Computed values

Q: What does LDA give for the (110) surface of orthorhombic tridymite (silicon dioxide) (space group C222$_{1}$) (4.4-Å-thick slab)?
A: The ionization potential is 8.65 eV.
In experiments on SiO2 (amorphous), the ionisation energy is 9.4 eV.

Q: What does PBEsol give for a slab model of the (0001) surface of indium sesquioxide (around 10 angstroms thick, outermost indium swapped out for scandium)?
A: The ionization potential is 6.76 eV.

Q: What does SCAN give for bismuth arsenide(11$\bar{2}$0) (space group R3m) (16.7-Å-thick slab) (remark: doubtful: the k-points may have missed a band edge, or a crossing of bands)?
A: The ionization potential is 4.75 eV.

Task: estimate the LAK result for wurtzite aluminium nitride(10$\bar{1}$0) (10.8-Å-thick slab).
Answer: ionization potential 5.87 eV
Experiment gives AlN (P63mc) an ionisation energy of 9.5 eV (air-exposed epitaxial film, unchanged after sputter and anneal, synchrotron ARUPS).

Task: estimate the PBE result for Ga$_{2}$AlSb$_{3}$(100) (space group Imm2) (8.8-Å-thick slab).
Answer: ionization potential 4.64 eV

Q: What does TPSS give for ordered ZnS$_{0.5}$Se$_{0.5}$(11$\bar{2}$0) (space group R3m) (3.9-Å-thick slab)?
A: The ionization potential is 5.94 eV.

Task: estimate the PBE result for the (010) surface of RbK5Cl6 (space group C2/m) (20.0 Å film).
Answer: ionization potential 5.83 eV

Task: estimate the PBE+D3(BJ) result for an ultrathin sheet of MoSSe (space group P$\bar{3}$m1) (thickness of 2 layers).
Answer: ionization potential 5.77 eV

Q: What does PBEsol give for lanthanum yttriate(11$\bar{2}$0) (space group P3m1) (5.7-Å-thick slab)?
A: The ionization potential is 3.89 eV.

Task: estimate the HSE06@PBE result for the (100) surface of HfO2 (space group P42/nmc) (9.0 Å film).
Answer: ionization potential 6.23 eV

Q: What does HSE06 give for Ga$_{2}$AlAsSb$_{2}$(11$\bar{2}$0) (space group P3m1) (4.2-Å-thick slab)?
A: The ionization potential is 5.51 eV.

Q: What does SCAN give for the (001) surface of MgGeO2 (space group Pnma) (15.1 Å film)?
A: The ionization potential is 5.46 eV.

Task: estimate the PBEsol result for a slab model of the (110) surface of lithium iodide (around 10 angstroms thick, outermost lithium swapped out for sodium).
Answer: ionization potential 5.08 eV

Task: estimate the r2SCAN result for an ultrathin sheet of ordered WTe$_{0.75}$Se$_{1.25}$ (remark: doubtful).
Answer: ionization potential 4.90 eV

Task: estimate the MS2 result for an ultrathin sheet of Cr$_{2}$ICl$_{2}$Br$_{3}$.
Answer: ionization potential 6.79 eV

Task: estimate the PBEsol+D3(BJ) result for a sheet of Bi2SSeTe (space group R3m) (1 layer) (remark: doubtful).
Answer: ionization potential 5.73 eV

Q: What does PBE give for BaHfTe$_{3}$(100) (space group Pnma) (4.0-Å-thick slab)?
A: The ionization potential is 4.38 eV.

Q: What does BLYP give for an ultrathin sheet of Bi$_{4}$Sb$_{2}$Te$_{3}$S$_{6}$?
A: The ionization potential is 5.31 eV.

Q: What does LDA give for ordered Sn$_{0.5}$Si$_{0.5}$O$_{2}$(100) (space group P$\bar{4}$2$_{1}$m) (8.9-Å-thick slab)?
A: The ionization potential is 7.72 eV.

Task: estimate the PBE+D3(BJ) result for an ultrathin sheet of BiSb$_{3}$Se$_{2}$Te$_{4}$ (space group Cm) (thickness of 2 layers).
Answer: ionization potential 4.79 eV

Task: estimate the PBE result for the (100) surface of In3P2Sb (space group I-4m2) (6.5 Å film).
Answer: ionization potential 4.57 eV

Q: What does r2SCAN give for ordered Ga$_{0.5}$Al$_{0.5}$P(010) (space group Pmc2$_{1}$) (6.7-Å-thick slab)?
A: The ionization potential is 5.85 eV.

Q: What does HSE06@PBE give for the (110) surface of RbAu (space group Pm-3m) (14.8 Å film)?
A: The ionization potential is 3.73 eV.

Q: What does r2SCAN give for TiSnS$_{4}$(110) (space group Imma) (7.5-Å-thick slab)?
A: The ionization potential is 6.31 eV.

Q: What does PBE0@PBE give for Mg$_{4}$PBr$_{5}$(10$\bar{1}$0) (space group P$\bar{6}$2m) (13.6-Å-thick slab)?
A: The ionization potential is 6.60 eV.

Task: estimate the PBEsol result for BeCdZnSe$_{3}$(11$\bar{2}$0) (space group P3m1) (5.9-Å-thick slab).
Answer: ionization potential 5.81 eV

Task: estimate the PBE0@PBE result for a (11-20) slab of Mg3SSeTe (space group P3m1) (4.3 Å thin film).
Answer: ionization potential 7.09 eV

Task: estimate the PBEsol result for ordered InP$_{0.6}$Sb$_{0.4}$(100) (space group I$\bar{4}$m2) (8.7-Å-thick slab).
Answer: ionization potential 4.69 eV

Q: What does HSE06 give for K2NiF4-type caesium tetrachlorocadmate(100) (10.8-Å-thick slab)?
A: The ionization potential is 6.82 eV.

Task: estimate the r2SCAN+D3(BJ) result for an ultrathin sheet of ordered GaTe$_{0.5}$Se$_{0.5}$ (space group P6$_{3}$mc) (thickness of 4 layers) (remark: doubtful).
Answer: ionization potential 4.33 eV

Task: estimate the PBE+D3 result for PbSn$_{3}$O$_{8}$(100) (space group Cmmm) (10.2-Å-thick slab).
Answer: ionization potential 7.09 eV

Task: estimate the PBEsol result for Sc$_{2}$InN$_{3}$(110) (space group I4/mmm) (4.5-Å-thick slab).
Answer: ionization potential 4.06 eV